## Na5PbO5 [C2/m]
r2SCAN results
plasma frequency: 1.15 eV
rms Fermi velocity: 1.71 ×10⁵ m/s
resistivity times mean free path: 69.4 ×10⁻¹⁶ Ω m²
lowest plasma frequency: 0.67 eV
highest plasma frequency: 1.53 eV
resistivity times mean free path along best axis: 40.5 ×10⁻¹⁶ Ω m²

## ScTaP2 [R3m, No. 160]
r2SCAN results
plasma frequency: 0.58 eV
rms Fermi velocity: 2.75 ×10⁵ m/s
resistivity times mean free path: 537 ×10⁻¹⁶ Ω m²
lowest plasma frequency: 0.29 eV
highest plasma frequency: 0.68 eV
resistivity times mean free path along best axis: 408 ×10⁻¹⁶ Ω m²

## V3Ni2Rh3 [Immm]
r2SCAN results
plasma frequency: 3.95 eV
rms Fermi velocity: 3.21 ×10⁵ m/s
resistivity times mean free path: 11.2 ×10⁻¹⁶ Ω m²
lowest plasma frequency: 2.50 eV
highest plasma frequency: 4.61 eV
resistivity times mean free path along best axis: 7.74 ×10⁻¹⁶ Ω m²

## La4PTe2Se [P2/m, No. 10]
r²SCAN+rVV10 results
plasma frequency: 2.87 eV
rms Fermi velocity: 4.73 ×10⁵ m/s
resistivity times mean free path: 29.8 ×10⁻¹⁶ Ω m²
lowest plasma frequency: 2.33 eV
highest plasma frequency: 3.21 eV
resistivity times mean free path along best axis: 24.2 ×10⁻¹⁶ Ω m²

## Sc6PdP2S3 [C2/m]
r2SCAN results
plasma frequency: 2.68 eV
rms Fermi velocity: 3.38 ×10⁵ m/s
resistivity times mean free path: 25.2 ×10⁻¹⁶ Ω m²
lowest plasma frequency: 2.09 eV
highest plasma frequency: 3.25 eV
resistivity times mean free path along best axis: 19.2 ×10⁻¹⁶ Ω m²

## Sr2RhHfO6 [Fm-3m]
r2SCAN results
plasma frequency: 2.01 eV
rms Fermi velocity: 2.50 ×10⁵ m/s
resistivity times mean free path: 31.2 ×10⁻¹⁶ Ω m²
spin polarisation of current: -100 %

## Ni2CoAl [I4/mmm, No. 139]
r2SCAN results
plasma frequency: 5.28 eV
rms Fermi velocity: 5.52 ×10⁵ m/s
resistivity times mean free path: 11.3 ×10⁻¹⁶ Ω m²
lowest plasma frequency: 4.85 eV
highest plasma frequency: 6.05 eV
resistivity times mean free path along best axis: 9.91 ×10⁻¹⁶ Ω m²

## Ni2TiGe [Fm-3m, No. 225]
r2SCAN results
plasma frequency: 3.77 eV
rms Fermi velocity: 3.59 ×10⁵ m/s
resistivity times mean free path: 12.6 ×10⁻¹⁶ Ω m²

## YCuZnAl [F-43m, No. 216]
r2SCAN results
plasma frequency: 5.94 eV
rms Fermi velocity: 9.49 ×10⁵ m/s
resistivity times mean free path: 13.2 ×10⁻¹⁶ Ω m²

## La2Au4InSi3 [P-4m2]
r2SCAN results
plasma frequency: 4.39 eV
rms Fermi velocity: 6.62 ×10⁵ m/s
resistivity times mean free path: 18.1 ×10⁻¹⁶ Ω m²
lowest plasma frequency: 3.39 eV
highest plasma frequency: 4.82 eV
resistivity times mean free path along best axis: 15.1 ×10⁻¹⁶ Ω m²

## La3Sb2Se [Fddd, No. 70]
r²SCAN+rVV10 results
plasma frequency: 3.14 eV
rms Fermi velocity: 6.04 ×10⁵ m/s
resistivity times mean free path: 31.0 ×10⁻¹⁶ Ω m²
lowest plasma frequency: 2.92 eV
highest plasma frequency: 3.30 eV
resistivity times mean free path along best axis: 28.1 ×10⁻¹⁶ Ω m²

## Sc6NiTe2 [P-62m]
r2SCAN results
plasma frequency: 2.19 eV
rms Fermi velocity: 1.93 ×10⁵ m/s
resistivity times mean free path: 22.1 ×10⁻¹⁶ Ω m²
lowest plasma frequency: 1.44 eV
highest plasma frequency: 3.20 eV
resistivity times mean free path along best axis: 11.1 ×10⁻¹⁶ Ω m²

## SrCoN [P4_2/mmc, No. 131]
r2SCAN results
plasma frequency: 0.59 eV
rms Fermi velocity: 2.33 ×10⁵ m/s
resistivity times mean free path: 477 ×10⁻¹⁶ Ω m²
lowest plasma frequency: 0.30 eV
highest plasma frequency: 0.93 eV
resistivity times mean free path along best axis: 258 ×10⁻¹⁶ Ω m²

## Sr3ZnGe3 [C2/m, No. 12]
r2SCAN results
plasma frequency: 1.19 eV
rms Fermi velocity: 3.15 ×10⁵ m/s
resistivity times mean free path: 119 ×10⁻¹⁶ Ω m²
lowest plasma frequency: 0.91 eV
highest plasma frequency: 1.38 eV
resistivity times mean free path along best axis: 91.5 ×10⁻¹⁶ Ω m²

## LaFeCoGe2 [I-4m2, No. 119]
r2SCAN results
plasma frequency: 1.54 eV
rms Fermi velocity: 1.81 ×10⁵ m/s
resistivity times mean free path: 42.8 ×10⁻¹⁶ Ω m²
lowest plasma frequency: 1.26 eV
highest plasma frequency: 1.99 eV
resistivity times mean free path along best axis: 29.4 ×10⁻¹⁶ Ω m²

## Sr2Ni5Sn4 [C2/m, No. 12]
r2SCAN results
plasma frequency: 3.33 eV
rms Fermi velocity: 4.40 ×10⁵ m/s
resistivity times mean free path: 20.4 ×10⁻¹⁶ Ω m²
lowest plasma frequency: 2.34 eV
highest plasma frequency: 4.44 eV
resistivity times mean free path along best axis: 11.9 ×10⁻¹⁶ Ω m²

## ZrCuAl2 [P4/mmm]
r2SCAN results
plasma frequency: 4.90 eV
rms Fermi velocity: 6.44 ×10⁵ m/s
resistivity times mean free path: 14.1 ×10⁻¹⁶ Ω m²
lowest plasma frequency: 4.63 eV
highest plasma frequency: 5.40 eV
resistivity times mean free path along best axis: 10.9 ×10⁻¹⁶ Ω m²

## La5Ir2In [I4/mcm]
r2SCAN results
plasma frequency: 2.41 eV
rms Fermi velocity: 2.58 ×10⁵ m/s
resistivity times mean free path: 24.6 ×10⁻¹⁶ Ω m²
lowest plasma frequency: 1.90 eV
highest plasma frequency: 2.62 eV
resistivity times mean free path along best axis: 21.2 ×10⁻¹⁶ Ω m²

## ScAu [P2_1/m, No. 11]
r2SCAN results
plasma frequency: 3.93 eV
rms Fermi velocity: 4.09 ×10⁵ m/s
resistivity times mean free path: 14.3 ×10⁻¹⁶ Ω m²
lowest plasma frequency: 3.17 eV
highest plasma frequency: 4.69 eV
resistivity times mean free path along best axis: 11.5 ×10⁻¹⁶ Ω m²

## Mg5Si3 [P4/ncc, No. 130]
r2SCAN results
plasma frequency: 3.02 eV
rms Fermi velocity: 4.91 ×10⁵ m/s
resistivity times mean free path: 29.0 ×10⁻¹⁶ Ω m²
lowest plasma frequency: 2.07 eV
highest plasma frequency: 3.39 eV
resistivity times mean free path along best axis: 23.5 ×10⁻¹⁶ Ω m²

## YMg4Zn2 [Cmmm]
r2SCAN results
plasma frequency: 5.29 eV
rms Fermi velocity: 7.39 ×10⁵ m/s
resistivity times mean free path: 14.0 ×10⁻¹⁶ Ω m²
lowest plasma frequency: 4.68 eV
highest plasma frequency: 5.97 eV
resistivity times mean free path along best axis: 11.8 ×10⁻¹⁶ Ω m²

## Bi9I2 [P2_1/m, No. 11]
r²SCAN+rVV10 results
plasma frequency: 2.15 eV
rms Fermi velocity: 4.96 ×10⁵ m/s
resistivity times mean free path: 56.2 ×10⁻¹⁶ Ω m²
lowest plasma frequency: 1.41 eV
highest plasma frequency: 2.50 eV
resistivity times mean free path along best axis: 42.1 ×10⁻¹⁶ Ω m²

## Sc2MnGa8 [P4/mmm, No. 123]
r2SCAN results
plasma frequency: 4.46 eV
rms Fermi velocity: 6.06 ×10⁵ m/s
resistivity times mean free path: 16.5 ×10⁻¹⁶ Ω m²
lowest plasma frequency: 2.88 eV
highest plasma frequency: 5.07 eV
resistivity times mean free path along best axis: 13.4 ×10⁻¹⁶ Ω m²

## Ag8In4Ga [Pmm2, No. 25]
r2SCAN results
plasma frequency: 6.18 eV
rms Fermi velocity: 9.69 ×10⁵ m/s
resistivity times mean free path: 13.1 ×10⁻¹⁶ Ω m²
lowest plasma frequency: 5.03 eV
highest plasma frequency: 6.85 eV
resistivity times mean free path along best axis: 11.1 ×10⁻¹⁶ Ω m²

## BaMg3 [Fm-3m, No. 225]
r2SCAN results
plasma frequency: 3.11 eV
rms Fermi velocity: 4.41 ×10⁵ m/s
resistivity times mean free path: 24.1 ×10⁻¹⁶ Ω m²

## Ca2AuZn [Amm2]
r2SCAN results
plasma frequency: 4.52 eV
rms Fermi velocity: 5.63 ×10⁵ m/s
resistivity times mean free path: 15.1 ×10⁻¹⁶ Ω m²
lowest plasma frequency: 3.55 eV
highest plasma frequency: 5.49 eV
resistivity times mean free path along best axis: 11.0 ×10⁻¹⁶ Ω m²

## GdZnAl [P6_3/mmc, No. 194]
r2SCAN results
plasma frequency: 4.51 eV
rms Fermi velocity: 6.23 ×10⁵ m/s
resistivity times mean free path: 15.4 ×10⁻¹⁶ Ω m²
lowest plasma frequency: 3.67 eV
highest plasma frequency: 5.84 eV
resistivity times mean free path along best axis: 9.67 ×10⁻¹⁶ Ω m²

## Sc4RhZn [F-43m, No. 216]
r2SCAN results
plasma frequency: 1.13 eV
rms Fermi velocity: 1.02 ×10⁵ m/s
resistivity times mean free path: 43.0 ×10⁻¹⁶ Ω m²

## Mn2CoRh9 [P4/mmm, No. 123]
r2SCAN results
plasma frequency: 4.10 eV
rms Fermi velocity: 2.98 ×10⁵ m/s
resistivity times mean free path: 9.68 ×10⁻¹⁶ Ω m²
lowest plasma frequency: 2.91 eV
highest plasma frequency: 4.58 eV
resistivity times mean free path along best axis: 7.90 ×10⁻¹⁶ Ω m²

## SrRhZn2 [R-3m, No. 166]
r2SCAN results
plasma frequency: 4.04 eV
rms Fermi velocity: 5.68 ×10⁵ m/s
resistivity times mean free path: 19.2 ×10⁻¹⁶ Ω m²
lowest plasma frequency: 2.06 eV
highest plasma frequency: 4.73 eV
resistivity times mean free path along best axis: 14.5 ×10⁻¹⁶ Ω m²

## Cu4Zn2Ge [Cmmm, No. 65]
r2SCAN results
plasma frequency: 7.03 eV
rms Fermi velocity: 9.10 ×10⁵ m/s
resistivity times mean free path: 9.76 ×10⁻¹⁶ Ω m²
lowest plasma frequency: 6.86 eV
highest plasma frequency: 7.13 eV
resistivity times mean free path along best axis: 9.13 ×10⁻¹⁶ Ω m²

## HfCo5P2 [Immm, No. 71]
r2SCAN results
plasma frequency: 2.35 eV
rms Fermi velocity: 2.24 ×10⁵ m/s
resistivity times mean free path: 21.3 ×10⁻¹⁶ Ω m²
lowest plasma frequency: 1.50 eV
highest plasma frequency: 2.98 eV
resistivity times mean free path along best axis: 13.0 ×10⁻¹⁶ Ω m²